First-principles data

Compound & Space group & Case & Method & Formation enthalpy [eV] \\
\hline
CuInGaO4 & P21/m & neutral Cu vacancy, Cu-rich & r²SCAN & 2.22 \\
Mg-Ni-Ir-Ga compound Mg$_2$NiIr$_2$Ga & Cmcm & point defect $\mathrm{V_{Mg}}^{0}$, at the Mg-rich extreme & r²SCAN & 2.51 \\
MnZr4N5 & I4/m & neutral N vacancy, N-rich & r²SCAN & 3.23 \\
DyGeSe$_3$ & R$\bar{3}$ & point defect $\mathrm{V_{Se}}^{0}$, at the Se-rich extreme & HSE06+D3 & 2.67 \\